First-principles data

Q: What does PBEsol give for Ga substituting for Si (site 2 of 2) in ScSi2NbO8 (space group I-4m2) (1 in 6) (remark: doubtful: it includes the strain energy of another functional's geometry)?
A: The ΔE_sub is 5.82 eV.

Task: estimate the r²SCAN+D3(BJ) result for LiBi (space group P4/mmm).
Answer: DOS near E_F (about ±0.2 eV) 0.310 states/eV per atom and average Fermi velocity 13.92 10⁵ m/s

Task: estimate the HSE06@PBE result for a hexagonal ordered Ge₀.₇₅Si₀.₂₅(101̄0) slab (space group #186) (13.7 Å film, hydrogen-capped).
Answer: theoretical band gap 1.25 eV

Task: estimate the PBEsol result for the (010) surface of InGaN2 (space group Cm) (5.0 Å film).
Answer: VBM depth below vacuum 5.39 eV

Q: What does PBE give for an orthorhombic ordered In₀.₈Ga₀.₂As(100) slab (space group #44) (8.6 Å film)?
A: The surface energy per unit area is 0.45 J/m².

Task: estimate the PBEsol result for Cu substituting for Ni (next to 1 Bi, 3 Ni and 6 Sn) in Ni3Sn3Bi (space group Cm) (16.7% Cu).
Answer: DOS near E_F (about ±0.4 eV) 0.428 states/eV per atom

Task: estimate the mBJ result for orthorhombic Sc₃AlGaN₅ (space group #63).
Answer: theoretical band gap 1.36 eV

Task: estimate the PBE result for hexagonal In (space group #194) (remark: doubtful).
Answer: average Fermi velocity 9.552 10⁵ m/s

Task: estimate the RPBE result for an orthorhombic AgCuAs₂S₂(100) slab (space group #31) (5.7 Å film).
Answer: VBM depth below vacuum 4.79 eV

Q: What does PET-MAD-S 1.6 (machine-learned potential) give for a neutral Sb antisite on the Ge site (Sb_Ge) in a sheet of GeSb₂Te₄ (28-atom cell, from the pure elements)?
A: The formation energy is -0.05 eV.

Q: What does PBEsol give for an orthorhombic TaWMo(100) slab (space group #42) (7.9 Å film)?
A: The ⟨d_NN⟩ is 2.606 Å, the film thickness measured between the outermost atomic centers is 6.343 Å and the minimum interatomic distance is 2.533 Å.

Task: estimate the PBEsol result for tetragonal Cs₂TeBrCl₅ (space group #107).
Answer: effective mass of electrons 0.57 m_e